LDA predicts that Li2TaNbO6 (R3) has an E_mix (ref. LiTaO₃ and LiNbO₃, both R3c) of 1.182 meV atom⁻¹.